First-principles data

When B on Si's site with added H (charge 0; 3.5 Å into the Si from the interface; nearest its centre are B at 0.7 Å, H at 0.7 Å and Si at 2.3 Å) in a stack of SiO2-covered Si(001) is calculated with PBEsol on HSE06 geometries (remark: atoms' shifts narrowly missed their lab check; one small model of the interface), the initial-state Si 2p binding-energy shift caused by the defect (mean over 4 atoms 3.8 Å from the defect's centre, the lower in value of 2 sorts there) is -0.03 eV, the initial-state Si 2p binding-energy shift caused by the defect (one atom 3.8 Å from the defect's centre, the higher in value of 2 sorts there) is 0.14 eV, the initial-state Si 2p binding-energy shift caused by the defect (mean over 2 atoms 4.1 Å from the defect's centre) is -0.06 eV and the initial-state Si 2p binding-energy shift caused by the defect (mean over 2 atoms 4.2 Å from the defect's centre) is -0.06 eV.